{"compound": "Zn4S2SeTe", "space_group": "P-4m2, no. 115", "system": "phosphorus on the sulfur site (P_S), on 1 of 8 sublattice sites", "method": "SevenNet-0+D3(BJ) (machine-learned potential)", "substitutional energy [eV]": 1.54}
{"compound": "OsSc6Te2", "space_group": "P-62m, no. 189", "system": "bromine on the tellurium site (Br_Te), on 1 of 6 sublattice sites", "method": "r2SCAN", "substitutional energy [eV]": 1.14}
{"compound": "TeSe2", "system": "tantalum on the tellurium site (Ta_Te) in a sheet, on 1 of 16 sublattice sites", "method": "AM05", "remark": "doubtful: it includes the strain energy of another functional's geometry", "substitutional energy [eV]": -1.99}
{"compound": "Sr2MgIr4Sb3", "space_group": "P-4m2", "system": "Sn substituting for Sb (5-fold site), 1 in 12", "method": "PET-MAD-S 1.6 (machine-learned potential)", "substitutional energy [eV]": 0.21}
{"compound": "PdK5O2I", "space_group": "P4/mmm, no. 123", "system": "barium on the potassium site (Ba_K) (14-fold site), on 1 of 20 sublattice sites", "method": "LDA", "remark": "doubtful: it includes the strain energy of another functional's geometry", "substitutional energy [eV]": -0.60}
{"compound": "Al6Cu3Rh", "space_group": "P3m1, no. 156", "system": "tin on the aluminum site (Sn_Al) (site 1 of 6), on 1 of 18 sublattice sites", "method": "HSE06", "substitutional energy [eV]": 0.83}
{"compound": "La3Co2Ni4", "space_group": "C2/m", "system": "Y substituting for La (site 2 of 2), 1 in 9", "method": "r2SCAN", "substitutional energy [eV]": -0.26}
{"compound": "Nb3HfCN2", "space_group": "C2, no. 5", "system": "boron on the carbon site (B_C), on 1 of 5 sublattice sites", "method": "r2SCAN+SOC", "remark": "doubtful: it includes the strain energy of another functional's geometry", "substitutional energy [eV]": 0.61}
{"compound": "TiSi2", "space_group": "P3212, no. 153", "system": "iridium on the titanium site (Ir_Ti), on 1 of 9 sublattice sites", "method": "PBEsol", "substitutional energy [eV]": 0.35}
{"compound": "Ag3PSe4", "space_group": "P-43n, no. 218", "system": "molybdenum on the phosphorus site (Mo_P), on 1 of 4 sublattice sites", "method": "LAK", "remark": "doubtful: it includes the strain energy of another functional's geometry", "substitutional energy [eV]": -0.14}
{"compound": "MgHOF", "space_group": "Pnma, no. 62", "system": "selenium on the oxygen site (Se_O), on 1 of 8 sublattice sites", "method": "SCAN", "remark": "doubtful: it includes the strain energy of another functional's geometry", "substitutional energy [eV]": 5.47}
{"compound": "Zn2HgS2Se", "space_group": "P3m1, no. 156", "system": "silver on the mercury site (Ag_Hg), on 1 of 4 sublattice sites", "method": "r2SCAN+D3(BJ)-ATM", "substitutional energy [eV]": 0.72}
{"compound": "Nb3Se5", "space_group": "P1", "system": "S substituting for Se (site 4 of 10), 1 in 30", "method": "PET-MAD-S 1.6 (machine-learned potential)", "substitutional energy [eV]": -0.43}
{"compound": "RuFeAl2", "space_group": "Fm-3m", "system": "Ge substituting for Al, 1 in 16", "method": "MS-B86bl", "remark": "doubtful: it includes the strain energy of another functional's geometry", "substitutional energy [eV]": -1.19}
{"compound": "Y3Pd8Au", "space_group": "Cm", "system": "Cu substituting for Pd (site 4 of 4), 1 in 24", "method": "r2SCAN+D3(BJ)+SOC", "remark": "doubtful: it includes the strain energy of another functional's geometry", "substitutional energy [eV]": 0.24}
{"compound": "Al9Cu2Ni2Pt2", "space_group": "P-3m1, no. 164", "system": "tin on the aluminum site (Sn_Al) (next to 6 Ni), on 1 of 27 sublattice sites", "method": "SevenNet-0 (machine-learned potential)", "substitutional energy [eV]": 0.89}
{"compound": "Be2SeTe", "space_group": "I-42d", "system": "I substituting for Se, 1 in 16", "method": "HSE06", "remark": "doubtful", "substitutional energy [eV]": 3.26}
{"compound": "AgPd14Nb", "space_group": "P4/mmm, no. 123", "system": "zinc on the palladium site (Zn_Pd) (site 1 of 5), on 1 of 28 sublattice sites", "method": "HSE06", "substitutional energy [eV]": -1.51}
{"compound": "wurtzite-derived ZnSiN2", "system": "B substituting for Zn, 1 in 8", "method": "PBEsol", "substitutional energy [eV]": 2.88}
{"compound": "Mo3Nb2Ti", "space_group": "P4/mmm, no. 123", "system": "hafnium on the niobium site (Hf_Nb), on 1 of 8 sublattice sites", "method": "PBEsol", "substitutional energy [eV]": 0.38}
{"compound": "BaSe3", "space_group": "Pc", "system": "Sb substituting for Se (site 3 of 3), 1 in 24", "method": "rMS-RPBEl", "remark": "doubtful: it includes the strain energy of another functional's geometry", "substitutional energy [eV]": 1.17}
{"compound": "Pt5S2Se3Te5", "space_group": "P3m1, no. 156", "system": "bismuth on the tellurium site (Bi_Te) (site 4 of 5), on 1 of 15 sublattice sites", "method": "OFR2", "remark": "doubtful: it includes the strain energy of another functional's geometry", "substitutional energy [eV]": 0.04}
{"compound": "NbVO4", "space_group": "P2/c, no. 13", "system": "sulfur on the oxygen site (S_O) (next to 2 Nb and 1 V), on 1 of 16 sublattice sites", "method": "PBEsol", "substitutional energy [eV]": 3.97}
{"compound": "AlCuPt2", "space_group": "P4/mmm, no. 123", "system": "tin on the aluminum site (Sn_Al), on 1 of 8 sublattice sites", "method": "r2SCAN", "substitutional energy [eV]": 1.73}
{"compound": "Ga4Zn3La2Mg", "space_group": "C222, no. 21", "system": "silicon on the gallium site (Si_Ga) (site 2 of 3), on 1 of 12 sublattice sites", "method": "PBEsol", "substitutional energy [eV]": 0.19}
{"compound": "Ca2La2Ir", "space_group": "P2/m", "system": "Rh substituting for Ir, 1 in 6", "method": "r2SCAN+SOC", "remark": "doubtful: it includes the strain energy of another functional's geometry", "substitutional energy [eV]": 0.13}
{"compound": "Al3Ga2N4P", "space_group": "I-4m2, no. 119", "system": "silicon on the nitrogen site (Si_N) (next to 4 Al), on 1 of 20 sublattice sites", "method": "r2SCAN+D3(BJ)-ATM", "substitutional energy [eV]": 7.02}
{"compound": "AlCuRhTi", "space_group": "F-43m, no. 216", "system": "zinc on the aluminum site (Zn_Al), on 1 of 8 sublattice sites", "method": "rev-vdW-DF2", "remark": "doubtful: it includes the strain energy of another functional's geometry", "substitutional energy [eV]": 0.91}
{"compound": "Sc4C3", "space_group": "I-43d, no. 220", "system": "lanthanum on the scandium site (La_Sc), on 1 of 16 sublattice sites", "method": "r2SCAN", "substitutional energy [eV]": 2.13}
{"compound": "BiZnSrF", "space_group": "P4/nmm, no. 129", "system": "germanium on the bismuth site (Ge_Bi), on 1 of 8 sublattice sites", "method": "PBEsol", "substitutional energy [eV]": -0.15}
{"compound": "HgCd4O5", "space_group": "C2/m, no. 12", "system": "sulfur on the oxygen site (S_O) (next to 6 Cd), on 1 of 15 sublattice sites", "method": "PBEsol", "substitutional energy [eV]": 1.56}
{"compound": "Sn2Eu2O7", "space_group": "Fd-3m, no. 227", "system": "sulfur on the oxygen site (S_O) (next to 4 Eu), on 1 of 28 sublattice sites", "method": "PBEsol", "substitutional energy [eV]": 4.65}